Computed values

| Formula | Space group | System | experiment | Method | Calculated band gap [eV] |
|---|---|---|---|---|---|
| HfTiS4 | I-4 | - | - | GLLB-SC | 3.01 |
| AgYF₄ | P4/mmm | cell parameters taken from AgSbF₄ | - | DFT-HSE06 | 4.75 |
| NbCo₅ | Cmmm | AFM, alternating (100) planes | - | DFT-r2SCAN | 0.00 |
| Br₃F | Cmc2₁ | P = 2 GPa | - | r2SCAN+D3(BJ) | 1.41 |
| FePdP | P4/nmm | - | - | HSE12s | 0.00 |
| EuMg₂La | Fm3̄m | - | - | DFT (LDA) | 0.00 |
| TiPt₅P | P4/mmm | +3% biaxial (001) strain at constant perpendicular cell length | - | DFT-r2SCAN | 0.00 |
| Cu₂SnS₂Te | Imm2 | - | - | PBE0 | 1.47 |
| BaCuSeF | P4/nmm | on the lattice of SrCuSeF | BaCuSeF (P4/nmm): band gap 3.0 eV (298 K, bulk sample, undoped) | GW (G₀W₀@HSE06) | 2.70 |
| Nb2Hf2C3 | R3m | - | - | DFT-r2SCAN | 0.00 |
| Th₄N₂Bi₂SO | C222 | +1.5% (100) biaxial strain | - | DFT-HSE06 | 0.57 |
| MnCoLiAu₆ | Cm | - | - | PBEsol+DMFT | 0.00 |
| Ru₂In₃Pb | Pmna | - | - | HSE03+SOC | 0.00 |
| Al₈As₃Sb₅ | R3m | R3m-ordered, unlike-pair fraction 25% | - | DFT-HSE06 | 1.27 |
| HfPtS₄ | P3̄m1 | - | - | r2SCAN+rVV10 | 0.95 |
| Ag₂TeCl₆ | R3̄ | -0.5% (112̄0) biaxial strain | - | LC-ωPBE | 8.05 |
| V₆Cr₅Tl | Immm | - | - | SOGGA | 0.00 |
| LaZn₂SbAs | P4/nmm | - | - | DFT-HSE06 | 0.00 |
| VTe₂ | R3m | P = 1.5 GPa | - | HSE06+D3(BJ) | 0.00 |
| ZnGa₃ | P4/mmm | uniaxial strain ∥ [110]: +1.5% | - | DFT-HSE06 | 0.00 |
| TaNb₂Cr₂N₅ | Imm2 | - | - | optB88-vdW | 0.00 |
| NaSrHgBi | F4̄3m | -1.5% (001) biaxial strain | - | DFT-r2SCAN | 0.66 |
| PbH₃F | Pnma | - | - | DFT (LDA) | 4.08 |
| C8H9N3O2Se2 | P-1 | - | - | DD-RSH-CAM | 4.69 |